rubidium metaperiodate (RbIO4) (No. 88), V(O) by r2SCAN with HSE06 band edges (remark: further charges may be stable) → ZPL position for electron capture by a center of charge +1 3.35 eV, lattice relaxation energy for electron capture by the +1 charge state 0.70 eV, average phonon energy ⟨ħω⟩ for electron trapping at a defect of charge +1 42 meV, HR factor S, lower limit (e⁻ capture, charge state +1) 16.9, classical energy barrier to non-radiative electron capture by the defect in charge state +1 2.49 eV, peak emission energy Eem for electron capture at charge +1 (if radiative) 2.65 eV
BaDy2PdO5 (No. 127), V(Ba) by r2SCAN with HSE06 band edges (remark: further charges may be stable) → ZPL position for electron capture by a center of charge -1 3.04 eV, lattice relaxation energy for electron capture by the -1 charge state 0.68 eV, average phonon energy ⟨ħω⟩ for electron trapping at a defect of charge -1 65 meV, HR factor S, lower limit (e⁻ capture, charge state -1) 10.4, classical energy barrier to non-radiative electron capture by the defect in charge state -1 2.06 eV, peak emission energy Eem for electron capture at charge -1 (if radiative) 2.36 eV
CsTaB2O6 (No. 31), Ce(Ta) by r2SCAN with HSE06 band edges → ZPL position for electron capture by a center of charge 0 3.63 eV, lattice relaxation energy for electron capture by the 0 charge state 1.73 eV, average phonon energy ⟨ħω⟩ for electron trapping at a defect of charge 0 71 meV, classical energy barrier to non-radiative electron capture by the defect in charge state 0 0.52 eV, peak emission energy Eem for electron capture at charge 0 (if radiative) 1.90 eV, spectral width of the emission at room temperature (e⁻ capture, initial q = 0) 0.88 eV
CaTe3O8 (C2/c), N on O's site, site 8f at 0.1 0.09 0.41 by r2SCAN with HSE06 band edges → ZPL position for electron capture by a center of charge 0 2.39 eV, lattice relaxation energy for electron capture by the 0 charge state 1.27 eV, average phonon energy ⟨ħω⟩ for electron trapping at a defect of charge 0 48 meV, HR factor S, lower limit (e⁻ capture, charge state 0) 26.2, classical energy barrier to non-radiative electron capture by the defect in charge state 0 0.25 eV, peak emission energy Eem for electron capture at charge 0 (if radiative) 1.12 eV
OsSbSe (No. 14), O(Se) by r2SCAN with HSE06 band edges (remark: further charges may be stable) → ZPL for capture of a valence-band hole (initial charge state -2) 1.18 eV, E_rel (h⁺ capture at q = -2) 0.33 eV, mean energy of the phonons coupled to hole capture by a centre of charge -2 17 meV, S (Huang–Rhys, lower bound) for h⁺ capture at q = -2 19.2, classical nonradiative hole-trapping barrier (defect charge -2 before capture) 0.56 eV, peak emission energy Eem for hole capture at charge -2 (if radiative) 0.86 eV
MgSeO3 (Pnma), Eu on Mg's site by r2SCAN with HSE06 band edges (remark: further charges may be stable) → ZPL position for electron capture by a center of charge +1 3.23 eV, lattice relaxation energy for electron capture by the +1 charge state 0.67 eV, average phonon energy ⟨ħω⟩ for electron trapping at a defect of charge +1 68 meV, HR factor S, lower limit (e⁻ capture, charge state +1) 9.8, classical energy barrier to non-radiative electron capture by the defect in charge state +1 2.45 eV, peak emission energy Eem for electron capture at charge +1 (if radiative) 2.56 eV
lithium metaborate (LiBO2) (No. 122), Ge(B) by r2SCAN with HSE06 band edges (remark: further charges may be stable) → ZPL for capture of a valence-band hole (initial charge state -1) 5.88 eV, E_rel (h⁺ capture at q = -1) 1.80 eV, mean energy of the phonons coupled to hole capture by a centre of charge -1 86 meV, classical nonradiative hole-trapping barrier (defect charge -1 before capture) 2.32 eV, peak emission energy Eem for hole capture at charge -1 (if radiative) 4.08 eV, PL band width W(300 K) for hole capture by the -1 state 0.96 eV
CaGa2O4 (P21/c), Ca on Ga's site, site 4e at 0.3 0.1 0.89 by r2SCAN with HSE06 band edges (remark: further charges may be stable) → ZPL position for electron capture by a center of charge 0 3.53 eV, lattice relaxation energy for electron capture by the 0 charge state 1.46 eV, average phonon energy ⟨ħω⟩ for electron trapping at a defect of charge 0 50 meV, HR factor S, lower limit (e⁻ capture, charge state 0) 29.2, classical energy barrier to non-radiative electron capture by the defect in charge state 0 0.73 eV, peak emission energy Eem for electron capture at charge 0 (if radiative) 2.07 eV
Ba2LaBiO6 (C2/m), Sn on Bi's site by r2SCAN with HSE06 band edges → ZPL position for electron capture by a center of charge 0 2.38 eV, lattice relaxation energy for electron capture by the 0 charge state 1.13 eV, average phonon energy ⟨ħω⟩ for electron trapping at a defect of charge 0 46 meV, HR factor S, lower limit (e⁻ capture, charge state 0) 24.3, classical energy barrier to non-radiative electron capture by the defect in charge state 0 0.35 eV, peak emission energy Eem for electron capture at charge 0 (if radiative) 1.25 eV
Zn3BeO4 (No. 31), N(O), site 4b, x/a = 0.22, y/b = 0.68, z/c = 0.6 by r2SCAN with HSE06 band edges → ZPL for capture of a valence-band hole (initial charge state -1) 1.84 eV, E_rel (h⁺ capture at q = -1) 0.61 eV, mean energy of the phonons coupled to hole capture by a centre of charge -1 58 meV, S (Huang–Rhys, lower bound) for h⁺ capture at q = -1 10.6, classical nonradiative hole-trapping barrier (defect charge -1 before capture) 0.61 eV, peak emission energy Eem for hole capture at charge -1 (if radiative) 1.22 eV
Al4GeO8 (No. 12), V(O), Wyckoff site 4i, x = 0.36, y = 0, z = 0.54 by r2SCAN with HSE06 band edges (remark: further charges may be stable) → ZPL for capture of a valence-band hole (initial charge state 0) 3.71 eV, E_rel (h⁺ capture at q = 0) 1.90 eV, mean energy of the phonons coupled to hole capture by a centre of charge 0 62 meV, classical nonradiative hole-trapping barrier (defect charge 0 before capture) 0.43 eV, peak emission energy Eem for hole capture at charge 0 (if radiative) 1.81 eV, PL band width W(300 K) for hole capture by the 0 state 0.88 eV
Ag2CdSiTe4 (I-42m), P on Si's site by r2SCAN+rVV10 with HSE06 band edges → ZPL position for electron capture by a center of charge +1 0.58 eV, lattice relaxation energy for electron capture by the +1 charge state 0.17 eV, average phonon energy ⟨ħω⟩ for electron trapping at a defect of charge +1 17 meV, HR factor S, lower limit (e⁻ capture, charge state +1) 9.9, classical energy barrier to non-radiative electron capture by the defect in charge state +1 0.24 eV, peak emission energy Eem for electron capture at charge +1 (if radiative) 0.41 eV
Ag2CdSnS4 (Pc), N on S's site, site 2a at 0.86 0.18 0.5 by r2SCAN+rVV10 with HSE06 band edges → ZPL for capture of a valence-band hole (initial charge state -1) 0.86 eV, E_rel (h⁺ capture at q = -1) 0.21 eV, mean energy of the phonons coupled to hole capture by a centre of charge -1 36 meV, S (Huang–Rhys, lower bound) for h⁺ capture at q = -1 5.8, classical nonradiative hole-trapping barrier (defect charge -1 before capture) 0.50 eV, peak emission energy Eem for hole capture at charge -1 (if radiative) 0.65 eV
alpha-strontium metasilicate (No. 15), Li(Sr), 8f (0.09, 0.24, 0.5) by r2SCAN with HSE06 band edges (remark: further charges may be stable) → ZPL position for electron capture by a center of charge 0 4.51 eV, lattice relaxation energy for electron capture by the 0 charge state 1.35 eV, average phonon energy ⟨ħω⟩ for electron trapping at a defect of charge 0 75 meV, HR factor S, lower limit (e⁻ capture, charge state 0) 18.1, classical energy barrier to non-radiative electron capture by the defect in charge state 0 1.86 eV, peak emission energy Eem for electron capture at charge 0 (if radiative) 3.16 eV
Al7BN8 (No. 8), N(i) by HSE06 → ZPL for capture of a valence-band hole (initial charge state -1) 2.55 eV, E_rel (h⁺ capture at q = -1) 1.28 eV, mean energy of the phonons coupled to hole capture by a centre of charge -1 85 meV, S (Huang–Rhys, lower bound) for h⁺ capture at q = -1 15.1, classical nonradiative hole-trapping barrier (defect charge -1 before capture) 0.31 eV, peak emission energy Eem for hole capture at charge -1 (if radiative) 1.27 eV
In3AlP4 (No. 215), V(P) by r2SCAN with HSE06 band edges (remark: further charges may be stable) → ZPL for capture of a valence-band hole (initial charge state -1) 1.23 eV, E_rel (h⁺ capture at q = -1) 0.47 eV, mean energy of the phonons coupled to hole capture by a centre of charge -1 17 meV, S (Huang–Rhys, lower bound) for h⁺ capture at q = -1 28.0, classical nonradiative hole-trapping barrier (defect charge -1 before capture) 0.30 eV, peak emission energy Eem for hole capture at charge -1 (if radiative) 0.75 eV
HP2-silicon(IV) sulfide, Al(Si), on the 4e position, fractional coordinates 0.37, 0.13, 0.0 by r2SCAN with HSE06 band edges (remark: further charges may be stable) → ZPL position for electron capture by a center of charge 0 2.76 eV, lattice relaxation energy for electron capture by the 0 charge state 0.41 eV, average phonon energy ⟨ħω⟩ for electron trapping at a defect of charge 0 50 meV, HR factor S, lower limit (e⁻ capture, charge state 0) 8.2, classical energy barrier to non-radiative electron capture by the defect in charge state 0 3.31 eV, peak emission energy Eem for electron capture at charge 0 (if radiative) 2.34 eV
SrHfSi3O9 (P-6c2), Si on Hf's site by r2SCAN with HSE06 band edges → ZPL position for electron capture by a center of charge +1 5.36 eV, lattice relaxation energy for electron capture by the +1 charge state 1.54 eV, average phonon energy ⟨ħω⟩ for electron trapping at a defect of charge +1 80 meV, HR factor S, lower limit (e⁻ capture, charge state +1) 19.2, classical energy barrier to non-radiative electron capture by the defect in charge state +1 2.37 eV, peak emission energy Eem for electron capture at charge +1 (if radiative) 3.82 eV
Rb6InP3S14 (No. 15), Br(S), 8f (0.07, 0.05, 0.35) by r2SCAN+rVV10 with HSE06 band edges → ZPL for capture of a valence-band hole (initial charge state 0) 1.53 eV, E_rel (h⁺ capture at q = 0) 1.09 eV, mean energy of the phonons coupled to hole capture by a centre of charge 0 24 meV, S (Huang–Rhys, lower bound) for h⁺ capture at q = 0 45.6, classical nonradiative hole-trapping barrier (defect charge 0 before capture) 0.04 eV
AgIn3P2Se2 (P-4m2), Se vacancy by r2SCAN+rVV10 with HSE06 band edges (remark: further charges may be stable) → ZPL position for electron capture by a center of charge +2 0.52 eV, lattice relaxation energy for electron capture by the +2 charge state 0.64 eV, average phonon energy ⟨ħω⟩ for electron trapping at a defect of charge +2 10 meV, HR factor S, lower limit (e⁻ capture, charge state +2) 64.1, classical energy barrier to non-radiative electron capture by the defect in charge state +2 0.01 eV
Rb4Mg3H10 (No. 64), Er(Mg), 8f (0, 0.12, 0.84) by r2SCAN with HSE06 band edges → ZPL for capture of a valence-band hole (initial charge state 0) 2.99 eV, E_rel (h⁺ capture at q = 0) 0.78 eV, mean energy of the phonons coupled to hole capture by a centre of charge 0 95 meV, classical nonradiative hole-trapping barrier (defect charge 0 before capture) 1.58 eV, peak emission energy Eem for hole capture at charge 0 (if radiative) 2.22 eV, PL band width W(300 K) for hole capture by the 0 state 0.66 eV
CaSn2F6 (No. 2), Sb(Sn), Wyckoff site 2i, x = 0.49, y = 0.24, z = 0.13 by r2SCAN+rVV10 with HSE06 band edges (remark: further charges may be stable) → ZPL for capture of a valence-band hole (initial charge state -1) 3.04 eV, E_rel (h⁺ capture at q = -1) 1.13 eV, mean energy of the phonons coupled to hole capture by a centre of charge -1 32 meV, S (Huang–Rhys, lower bound) for h⁺ capture at q = -1 35.5, classical nonradiative hole-trapping barrier (defect charge -1 before capture) 0.81 eV, peak emission energy Eem for hole capture at charge -1 (if radiative) 1.91 eV
InAlTe3 (No. 9), Fe(In) by r2SCAN+rVV10 with HSE06 band edges → ZPL position for electron capture by a center of charge 0 0.98 eV, lattice relaxation energy for electron capture by the 0 charge state 0.15 eV, average phonon energy ⟨ħω⟩ for electron trapping at a defect of charge 0 25 meV, HR factor S, lower limit (e⁻ capture, charge state 0) 5.7, classical energy barrier to non-radiative electron capture by the defect in charge state 0 1.20 eV, peak emission energy Eem for electron capture at charge 0 (if radiative) 0.84 eV
AcBi3S6 (No. 11), Bi(S), on the 2e position, fractional coordinates 0.1, 0.25, 0.93 by r2SCAN+rVV10 with HSE06 band edges (remark: further charges may be stable) → ZPL position for electron capture by a center of charge 0 1.19 eV, lattice relaxation energy for electron capture by the 0 charge state 0.34 eV, average phonon energy ⟨ħω⟩ for electron trapping at a defect of charge 0 23 meV, HR factor S, lower limit (e⁻ capture, charge state 0) 14.9, classical energy barrier to non-radiative electron capture by the defect in charge state 0 0.54 eV, peak emission energy Eem for electron capture at charge 0 (if radiative) 0.85 eV